First-principles data

zinc-blende GaP (F-43m), interstitial Si, in the lowest form on its migration path by hybrid DFT (HSE06) (remark: a rival form or path lies close; not checked against measurements) => lowest principal value of the force dipole tensor at defect charge q = 0 (positive when it dilates the crystal) 5.8 eV, middle principal value of the elastic dipole tensor P_ij at q = 0 (positive = expands the crystal) 11.5 eV, highest principal component of the elastic dipole tensor, P_max (charge state 0, positive for expansion of the host) 22.3 eV